Computed values

| Formula | Space group | Functional | CIELAB lightness L* | CIELAB red-green coordinate a* | b* (CIELAB color) | CIELAB chroma |
|---|---|---|---|---|---|---|
| Sc4Pd3Pt | R-3m | r2SCAN | 72 | 6 | 30 | 30 |
| ScTi2Cu4 | I4/mmm | r2SCAN | 78 | 2 | 6 | 6 |
| Y6Ag5Bi | Immm | r2SCAN | 72 | 2 | 5 | 5 |
| Y2HfPt9 | P4/mmm | r2SCAN | 82 | -3 | -3 | 4 |